r2SCAN+rVV10 gives SiH2(NEt2)2 adsorbed on fluorinated monoclinic HfO2(-111), with 18.3 F per nm² (coverage 0.57 per nm², intact) (remark: the surface is metastable, as it has a lower form; a bond of the surface opens) a shortest bond from adsorbate N to surface Hf of 2.26 Å, a largest change in Si-N bond length on adsorption of 0.181 Å, a largest change in C-N bond length on adsorption of 0.067 Å and a largest change in Si-H bond length on adsorption of -0.026 Å.